{"compound": "Ge4Si11C", "space_group": "Cm", "method": "HISS", "near-Fermi-level density of states (DOS, window half-width ≈ 0.4 eV) [states/eV per atom]": 0.012}
{"compound": "ScSe5", "space_group": "Cmcm", "system": "Te_Se (3-fold site), substituted fraction x = 1/30", "method": "rVV10", "remark": "doubtful", "near-Fermi-level density of states (DOS, window half-width ≈ 0.4 eV) [states/eV per atom]": 0.420}
{"compound": "Heusler FeCo2Ga", "system": "Cr_Fe, Cr doping level: 12.5%", "method": "DFT-PBEsol", "near-Fermi-level density of states (DOS, window half-width ≈ 0.4 eV) [states/eV per atom]": 0.531, "spin polarisation in the vicinity of the Fermi level [%]": 14.00, "cell spin magnetic moment [μB]": 38.09, "highest spin magnetic moment among all atomic sites [μB]": 2.772}
{"compound": "MgMnSn4", "space_group": "Fmmm", "system": "Mn_i^×, simulation box of 24 atoms", "method": "DFT-PBEsol", "near-Fermi-level density of states (DOS, window half-width ≈ 0.4 eV) [states/eV per atom]": 0.531, "spin polarisation in the vicinity of the Fermi level [%]": 2.07, "cell spin magnetic moment [μB]": 2.171, "highest spin magnetic moment among all atomic sites [μB]": 2.523}
{"compound": "TaNbRu3Co3", "space_group": "P-4m2", "system": "Ir_Ru (next to 4 Co, 4 Nb and 4 Ru), Ir doping level: 8.33%", "method": "DFT (r2SCAN)", "near-Fermi-level density of states (DOS, window half-width ≈ 0.4 eV) [states/eV per atom]": 1.004}
{"compound": "AuSe6Br2", "space_group": "P-1", "system": "Te_Br, substituted fraction x = 1/6", "method": "HSE06+D3(BJ)", "remark": "doubtful: the average over energy may be far from the value at the Fermi level itself, and can even change the other way", "near-Fermi-level density of states (DOS, window half-width ≈ 0.4 eV) [states/eV per atom]": 0.174}
{"compound": "Zr2TaRh", "space_group": "P4/mmm", "system": "W substituting for Ta, 1 in 8", "method": "hybrid DFT (HSE06)", "near-Fermi-level density of states (DOS, window half-width ≈ 0.4 eV) [states/eV per atom]": 0.602}
{"compound": "VNi3", "space_group": "P63/mmc", "method": "mBEEF", "near-Fermi-level density of states (DOS, window half-width ≈ 0.4 eV) [states/eV per atom]": 0.826}
{"compound": "ScZrNi4Al2", "space_group": "P-6m2", "system": "Ga_Al, Ga doping level: 12.5%", "method": "hybrid DFT (HSE06)", "near-Fermi-level density of states (DOS, window half-width ≈ 0.4 eV) [states/eV per atom]": 0.458}
{"compound": "Mg3Pd12Al", "space_group": "P4/mmm", "system": "Al_Mg^× (site 2 of 2), simulation box of 32 atoms", "method": "DFT (r2SCAN)", "near-Fermi-level density of states (DOS, window half-width ≈ 0.4 eV) [states/eV per atom]": 0.776}
{"compound": "CaAu4Ag2", "space_group": "I4/mmm", "system": "Ag_i^×, simulation box of 28 atoms", "method": "TM", "near-Fermi-level density of states (DOS, window half-width ≈ 0.4 eV) [states/eV per atom]": 0.305}
{"compound": "YAg5Al7", "space_group": "C2", "system": "V_Al^× (next to 4 Ag and 6 Al), simulation box of 26 atoms", "method": "DFT-PBEsol", "near-Fermi-level density of states (DOS, window half-width ≈ 0.4 eV) [states/eV per atom]": 0.287}
{"compound": "Nb2PtAl3", "space_group": "R-3m", "method": "hybrid DFT (HSE06)", "near-Fermi-level density of states (DOS, window half-width ≈ 0.4 eV) [states/eV per atom]": 0.383, "Hill-averaged shear modulus G_H [GPa]": 118.2, "VRH Young's modulus [GPa]": 291.8, "elastic constant C11 [GPa]": 320.2, "elastic constant C12 [GPa]": 88.49, "elastic constant C13 [GPa]": 114.0}
{"compound": "AlB2-type ZrB2", "space_group": "P6/mmm", "system": "Al substituting for Zr, 1 in 8", "method": "DFT-PBEsol", "near-Fermi-level density of states (DOS, window half-width ≈ 0.4 eV) [states/eV per atom]": 0.103}
{"compound": "Ca2Ag4Zn3Al", "space_group": "P-4m2", "system": "V_Zn^× (5-fold site), simulation box of 30 atoms", "method": "mTASK", "near-Fermi-level density of states (DOS, window half-width ≈ 0.4 eV) [states/eV per atom]": 0.361}
{"compound": "ZnCu3S4", "space_group": "P-43m", "method": "hybrid DFT (HSE06)", "near-Fermi-level density of states (DOS, window half-width ≈ 0.4 eV) [states/eV per atom]": 0.557}
{"compound": "CuAl3", "space_group": "P-3m1", "system": "Si substituting for Al (site 3 of 7), 8.33% Si", "method": "DFT (LDA)", "near-Fermi-level density of states (DOS, window half-width ≈ 0.4 eV) [states/eV per atom]": 0.374}
{"compound": "Pt5GaAs", "space_group": "P4/mmm", "method": "hybrid DFT (HSE06)", "near-Fermi-level density of states (DOS, window half-width ≈ 0.4 eV) [states/eV per atom]": 0.136}
{"compound": "Hf4Ir3Cu", "space_group": "I4/mmm", "method": "DFT (r2SCAN)", "near-Fermi-level density of states (DOS, window half-width ≈ 0.4 eV) [states/eV per atom]": 0.550}
{"compound": "CeIrIn5", "space_group": "P4/mmm", "method": "HSE12", "near-Fermi-level density of states (DOS, window half-width ≈ 0.4 eV) [states/eV per atom]": 0.272, "spin polarisation in the vicinity of the Fermi level [%]": -4.44, "highest spin magnetic moment among all atomic sites [μB]": 0.981}
{"compound": "FeRhNi6", "space_group": "P-6m2", "system": "Rh_Ni^× (site 2 of 2), simulation box of 24 atoms", "method": "hybrid DFT (HSE06)", "remark": "doubtful: the cells may be in different spin or electronic states, so their differences needn't come from the stated change", "near-Fermi-level density of states (DOS, window half-width ≈ 0.4 eV) [states/eV per atom]": 0.256, "spin polarisation in the vicinity of the Fermi level [%]": -12.49, "cell spin magnetic moment [μB]": 28.58}
{"compound": "Hf5Fe2Au", "space_group": "I4/mcm", "system": "neutral Fe vacancy, 32-atom cell", "method": "hybrid DFT (HSE06)", "near-Fermi-level density of states (DOS, window half-width ≈ 0.4 eV) [states/eV per atom]": 0.638}
{"compound": "Sc2TeS", "space_group": "R3m", "system": "neutral S-on-Te antisite, 28-atom cell", "method": "DFT-PBEsol", "remark": "doubtful: the average over energy may be far from the value at the Fermi level itself, and can even change the other way", "near-Fermi-level density of states (DOS, window half-width ≈ 0.4 eV) [states/eV per atom]": 0.385}
{"compound": "Mg3AgIn", "space_group": "Pm-3m", "system": "V_Mg^× (14-fold site), simulation box of 30 atoms", "method": "DFT-PBEsol", "near-Fermi-level density of states (DOS, window half-width ≈ 0.4 eV) [states/eV per atom]": 0.345}